## a-SiO<sub>2</sub> (4.1 OH/nm²), tetrakis(dimethylamido)hafnium adsorbed on a full inhibitor layer of HCOOH (bound by HCOOH + OH* → CHO2* + H2O; 4.1 per nm²), 1.45 nm² slab cell, gas phase at 10 Pa
transition-state theory on rev-vdW-DF2//r2SCAN+rVV10 results
remark: not checked against measurements; one patch of a glass that a learned potential made; the slab has a lower form; with estimated vibrations
lg θ<sub>eq</sub> for molecular adsorption at 250 °C, with no reactions considered: -12.8

## O_i in amorphous InGaZnO<sub>4</sub> with a low mass density of 5.24 g/cm³, site where the 0 charge state forms a peroxide anion, each O coordinated to two In, at 2.15 and 2.43 Å for one O and 2.15 and 2.23 Å for the other
HISS results
remark: a learned potential made the glass; not checked against measurements, and a related check on crystals missed; a single hole may be bound too weakly; one site in one model; includes a lasting rearrangement of the glass
(-1/0) thermodynamic transition level below the conduction band edge: 0.80 eV
(-2/-1) thermodynamic transition level below the conduction band edge: 1.97 eV
(-1/0) thermodynamic transition level above the valence band edge: 2.68 eV
(-2/-1) thermodynamic transition level above the valence band edge: 1.50 eV

## reaction Co(Me-amd)* + O* → Co(CH3NC(CH3)NCH2)* + OH* on Co(0001), Me-amd: N,N'-dimethylacetamidinate
r2SCAN+rVV10//rev-vdW-DF2 results
remark: this method puts whole depositions too far uphill
reaction energy relative to isolated adsorbed species, without coadsorbate interactions: -0.27 eV

## gaseous [BMe2Br]2
PBE0-D3(BJ) results
permanent electric dipole moment: 0.08 D
orbital energy of the HOMO: -7.86 eV
calculated energy difference between the LUMO and the HOMO: 6.93 eV
zero-point vibrational energy: 408.6 kJ/mol
S° at T = 298 K: 512 J/(mol K)
harmonic wavenumber of the strongest infrared band: 1074 cm⁻¹